Calculated properties

When an ordered alloy with Ga on 1 of 16 Ge sites in Ge (space group Fd-3m) (neutral Ge15Ga cell of symmetry R3m, in tension along [111], other stresses relaxed) is calculated with PBEsol (remark: not checked against measurements; earlier instabilities weren't tested), the tensile σ_ideal (first true-stress peak) is 13.9 GPa, the nominal tensile strain at the stress maximum is 16.9 % and the ideal tensile strength change (σ_alloy − σ_host)/σ_host is 2.1 %.